Computed values

Q: What does r²SCAN+rVV10 give for a sheet of 1T-chromium ditelluride (3 layers)?
A: The electronic DOS in a window of about ±0.2 eV centered on the Fermi energy is 0.453 states/eV per atom, the degree of spin polarisation around EF is 37.39 % and the maximum local spin moment is 2.966 Bohr magnetons.

Q: What does DFT-PBE give for Se-site P in 1T-platinum(IV) selenide (under -1.5% of biaxial strain in the (0001) plane, 1 in 18) (remark: doubtful: the average over energy may be far from the value at the Fermi level itself, and can even change the other way)?
A: The electronic DOS in a window of about ±0.4 eV centered on the Fermi energy is 0.243 states/eV per atom.

Q: What does DFT-r2SCAN give for W substituting for Bi in PtBiTe (space group P213) (25% W)?
A: The a is 6.698 Å, the avg. dopant–NN distance (4 neighbors) is 2.518 Å and the relative variation of the volume per atom is -1.226 %.

Task: estimate the AM05 result for Bi2MnAlO6 (space group R3).
Answer: maximum local spin moment 3.564 Bohr magnetons